| crystal | symmetry | functional | remark | ΔE relative to the WZ phase [meV per atom] |
|---|---|---|---|---|
| rocksalt SiC | - | GFN1-xTB (tight binding) | - | 801.3 |
| CdSe | P63/mmc, No. 194 | AM05 | doubtful: it includes the strain energy of another functional's geometry | 153.8 |
| rocksalt BeO | - | PBE+D3(BJ) | - | 446.2 |
| zincblende BP | F-43m, No. 216 | GFN1-xTB (tight binding) | - | -18.70 |
| rock-salt ZnO | Fm-3m | PET-OMAD-S (machine-learned potential) | - | 111.2 |
| rocksalt CdS | - | r2SCAN+D4 | - | 58.05 |
| ZnTe | R3m, No. 160 | PET-OMat-S (machine-learned potential) | - | -1.75 |
| CdTe | - | DFT-LDA | doubtful: it includes the strain energy of another functional's geometry | -4.65 |